- CuPt-ordered InGaP2: AM05 (remark: doubtful: it includes the strain energy of another functional's geometry) E_f -0.28 eV atom⁻¹
- β-Li3PO4 in Pmn21, S substituting for O (site 2 of 3), 1 in 16: SevenNet-l3i5 (machine-learned potential) substitution energy E_sub 3.76 eV